Calculations on a Ga atom (bonded to 4 O; 3.43 Å from the defect) at an O vacancy (charge 0; the missing O was bonded to 1 In, 2 Ga and 1 Zn; nearest metals In at 1.6 Å, Ga at 1.7 Å, Ga at 2.3 Å, Zn at 2.8 Å and Ga at 3.4 Å) in non-crystalline In–Ga–Zn oxide with [In]:[Ga]:[Zn] = 2:3:1 with HSE06 on r2SCAN geometries (remark: such values missed their lab check; a learned potential made the glass) yield a NQCC C_Q for Ga-71 of 18.0 MHz.
With LAK on r2SCAN geometries, we obtain for a Ga atom (bonded to 5 O; to 4 O without the defect; 3.24 Å from the defect) at an O vacancy (charge +2; the missing O was bonded to 3 Ga; nearest metals Ga at 1.9 Å, Ga at 2.2 Å, Ga at 2.9 Å, Ga at 3.0 Å and Ga at 3.2 Å) in amorphous Ga2O3 (a-Ga2O3) (remark: such values missed their lab check; a learned potential made the glass; includes a lasting rearrangement of the glass) a NQCC C_Q for Ga-71 of -13.2 MHz.
With LAK on r2SCAN geometries, we obtain for a Ga atom (bonded to 4 O; 3.96 Å from the defect) at interstitial H (charge +1; as a hydroxyl; nearest metals Ga at 2.3 Å, Zn at 2.3 Å, Ga at 2.6 Å, Ga at 2.7 Å and Ga at 2.8 Å) in amorphous oxide of Ga and Zn in the atomic ratio 5:1 (remark: such values missed their lab check; a learned potential made the glass; includes a lasting rearrangement of the glass) a NQCC C_Q for Ga-71 of 22.3 MHz.
With HSE06 on r2SCAN geometries, we obtain for a Ga atom (bonded to 4 O; 3.61 Å from the defect) at interstitial H (charge -1; as H on metal; nearest metals Ga at 1.8 Å, In at 2.0 Å, In at 2.1 Å, Ga at 3.0 Å and Ga at 3.6 Å) in amorphous oxide of In and Ga in the atomic ratio 1:2 (remark: such values missed their lab check; a learned potential made the glass; usually not the lowest form at this charge) a NQCC C_Q for Ga-71 of -16.7 MHz.
Calculations on a Ga atom (bonded to 5 O; to 4 O without the defect; 3.82 Å from the defect) at interstitial H (charge -1; as H on metal; nearest metals Zn at 1.6 Å, Zn at 2.2 Å, Zn at 2.4 Å, Zn at 2.8 Å and Ga at 2.8 Å) in amorphous Ga-Zn oxide (Ga:Zn = 1:1) with HSE06 on r2SCAN geometries (remark: such values missed their lab check; a learned potential made the glass; usually not the lowest form at this charge; includes a lasting rearrangement of the glass; the sign means little, as η is near 1) yield a NQCC C_Q for Ga-71 of -14.6 MHz.
Calculations on a Ga atom (bonded to 5 O; to 6 O without the defect; 3.35 Å from the defect) at interstitial H (charge -1; as a hydroxyl; nearest metals Ga at 2.4 Å, Ga at 2.5 Å, Ga at 2.6 Å, Ga at 3.0 Å and In at 3.1 Å) in non-crystalline In–Ga–Zn oxide with [In]:[Ga]:[Zn] = 1:4:1 with HSE06 on r2SCAN geometries (remark: such values missed their lab check; a learned potential made the glass; metals trap two of the electrons, and in HSE06 such forms are almost never as stable as charge +1) yield a NQCC C_Q for Ga-71 of 23.3 MHz.
Calculations on a Ga atom (bonded to 5 O; 3.29 Å from the defect) at an O vacancy holding two H (charge +2; as one H on metal and a hydroxyl; the missing O was bonded to 2 Ga and 1 Zn; nearest metals Ga at 1.7 Å, Zn at 2.0 Å, Ga at 2.5 Å, Zn at 2.9 Å and Ga at 3.1 Å) in amorphous oxide of Ga and Zn in the atomic ratio 2:1 with r2SCAN meta-GGA (remark: such values missed their lab check; a learned potential made the glass; includes a lasting rearrangement of the glass) yield a NQCC C_Q for Ga-71 of 15.9 MHz and a quadrupolar asymmetry of 0.29.
With LAK on r2SCAN geometries, we obtain for a Ga atom (bonded to 4 O; 3.12 Å from the defect) at interstitial H (charge -1; as a hydroxyl; nearest metals Ga at 2.6 Å, In at 2.6 Å, In at 2.6 Å, Ga at 3.1 Å and In at 3.2 Å) in amorphous oxide of In and Ga in the atomic ratio 1:1 (remark: such values missed their lab check; a learned potential made the glass; it may ionize in a larger cell; metals trap two of the electrons, and in HSE06 such forms are almost never as stable as charge +1; includes a lasting rearrangement of the glass) a NQCC C_Q for Ga-71 of 18.5 MHz.
Calculations on a Ga atom (bonded to 4 O; 3.16 Å from the defect) at an O vacancy holding two H (charge +2; as one H on metal and a hydroxyl; the missing O was bonded to 2 Ga and 1 Zn; nearest metals Ga at 1.6 Å, Zn at 2.7 Å, Ga at 2.8 Å, Ga at 2.8 Å and Ga at 3.1 Å) in non-crystalline In–Ga–Zn oxide with [In]:[Ga]:[Zn] = 1:2:1 with r2SCAN meta-GGA (remark: such values missed their lab check; a learned potential made the glass) yield a NQCC C_Q for Ga-71 of 22.7 MHz and a quadrupolar asymmetry of 0.14.
With HSE06 on r2SCAN geometries, we obtain for a Ga atom (bonded to 4 O; 2.36 Å from the defect) at interstitial H (charge -1; as a hydroxyl; nearest metals Ga at 2.4 Å, Ga at 2.6 Å, Ga at 2.7 Å, Ga at 2.7 Å and Ga at 2.8 Å) in amorphous oxide of In and Ga in the atomic ratio 1:5 (remark: such values missed their lab check; a learned potential made the glass; metals trap two of the electrons, and in HSE06 such forms are almost never as stable as charge +1) a NQCC C_Q for Ga-71 of -15.1 MHz.
With LAK on r2SCAN geometries, we obtain for a Ga atom (bonded to 4 O; 3.70 Å from the defect) at an O vacancy holding one H (charge -1; as H on metal; the missing O was bonded to 1 Ga and 3 Zn; nearest metals Zn at 1.8 Å, Zn at 1.9 Å, Zn at 1.9 Å, Ga at 2.3 Å and Zn at 3.2 Å) in amorphous oxide of Ga and Zn in the atomic ratio 1:2 (remark: such values missed their lab check; a learned potential made the glass; metals trap two of the electrons, and in HSE06 such forms are almost never as stable as charge +1; the sign means little, as η is near 1) a NQCC C_Q for Ga-71 of -13.1 MHz.
Calculations on a Ga atom (bonded to 5 O at 1.89 to 2.07 Å) in amorphous oxide of In and Ga in the atomic ratio 2:1 (sample 8, generated by quenching, no defect introduced) with r2SCAN with semicore states (remark: such values missed their lab check; a learned potential made the glass) yield a NQCC C_Q for Ga-71 of -11.8 MHz.
With r2SCAN meta-GGA, we obtain for a Ga atom (bonded to 5 O; 3.29 Å from the defect) at an O vacancy (charge +2; the missing O was bonded to 2 In and 2 Ga; nearest metals In at 2.2 Å, Ga at 2.3 Å, Ga at 2.4 Å, In at 2.7 Å and Ga at 3.3 Å) in amorphous InGaZnO4 (a-InGaZnO4) (remark: such values missed their lab check; a learned potential made the glass) a NQCC C_Q for Ga-71 of 15.1 MHz and a quadrupolar asymmetry of 0.33.
Calculations on a Ga atom (bonded to 5 O; 2.71 Å from the defect) at interstitial H (charge +1; as a hydroxyl; nearest metals Ga at 2.7 Å, Ga at 2.7 Å, In at 2.8 Å, In at 2.8 Å and In at 3.0 Å) in non-crystalline In–Ga–Zn oxide with [In]:[Ga]:[Zn] = 4:1:1 with HSE06 on r2SCAN geometries (remark: such values missed their lab check; a learned potential made the glass; the sign means little, as η is near 1) yield a NQCC C_Q for Ga-71 of 13.0 MHz.
Calculations on a Ga atom (bonded to 4 O at 1.82 to 1.88 Å) in amorphous In-Ga-Zn oxide (In:Ga:Zn = 1:3:6) (defect-free, quenched sample 5) with LAK on r2SCAN geometries (remark: such values missed their lab check; a learned potential made the glass) yield a NQCC C_Q for Ga-71 of -12.2 MHz.
Calculations on a Ga atom (bonded to 4 O at 1.83 to 1.86 Å) (the higher in coupling of 2 such) in amorphous Ga-Zn oxide (Ga:Zn = 1:5) (defect-free, quenched sample 4) with LAK on r2SCAN geometries (remark: such values missed their lab check; a learned potential made the glass) yield a NQCC C_Q for Ga-71 of -13.4 MHz.